DFT results

Ir self-diffusion along the coincidence interface of Ir(111) with bcc Ta(110) (matched at 6:5 surface cells, rotated by 19.5°, Ta strained by 0.8% and -1.3%) was studied in r²SCAN (remark: this method missed its lab check; an idealized interface; metastable, as the host can rebuild around the defect), where its Em^vac along [1̄01] for Ir equals 1.46 eV and its Em^vac along [12̄1] for Ir equals 1.54 eV.